DFT results

1. In$_4$Ga$_2$PAs$_5$ (Pmm2), V$_{\mathrm{As}}$ (q = 0) (site 5 of 5), 24-atom cell: PBEsol mean outward shift of the defect site's first shell of neighbours -0.160 Å, largest shift of a host atom 1.144 Å
2. Mg$_5$Ag$_2$Zn (Pbam), Cd$_{\mathrm{Zn}}$, 1 in 4: HSE12s density of states within about 0.4 eV of the Fermi level 0.258 states/eV per atom
3. LaIrGeN, (100) film, about 10 Å thick (on the ordered crystal's own axes), with Co for the outermost Ir: PBEsol mean distance to the nearest neighbour 2.124 Å, height between the outermost atoms 8.268 Å, distance from a replaced site to the nearest atom of the rest of the film 2.315 Å
4. Ni$_2$GaGe$_2$(100) slab (Pmmn), 4.0 Å film: SevenNet-l3i5 (machine-learned potential) surface energy 0.55 J/m2